{"formula": "trigonal Mo2 Nb1 P4 Ta1", "sg": "No. 156", "xc": "DFT-PBE", "enthalpy of formation [eV atom⁻¹]": -0.8}